Calculated properties

Calculations on an O vacancy near the interface of amorphous SiO2 on amorphous InGaZnO4 (6.3 Å into the amorphous InGaZnO4 from interface 2, at a site bonded to 2 In + 2 Zn) with DFT-HSE06 (remark: one site in one model) yield a net spin polarization N↑ − N↓ in charge state +2 of 0.00 μB and a shortest Zn···Zn separation across the vacancy, charge state +2 of 3.40 Å. Calculations on an O vacancy near the interface of SiO2 on the (0001) and (000-1) faces of 4H-SiC (2.5 Å inside the a-SiO2 layer, measured from interface 2 with the C-face (000-1) of 4H-SiC, site bonded to 2 Si atoms) with DFT-HSE06 (remark: one site in one model) yield a net spin polarization N↑ − N↓ in charge state 0 of 0.00 μB and a shortest Si···Si separation across the vacancy, charge state 0 of 2.63 Å. With DFT-HSE06, we obtain for interstitial H near the interface of amorphous Al2O3 on amorphous InGaZnO4 (4.5 Å into the amorphous InGaZnO4 from interface 1, bonded to 1 O at charge +1, bonded to 1 Ga at charge -1) (remark: one site in one model; its depth differs with its charge) a net spin polarization N↑ − N↓ in charge state +1 of 0.00 μB, a length of the shortest bond formed by the H atom, with O, charge state +1 of 0.989 Å and a q_IAO(H), charge state +1 of 0.37 e.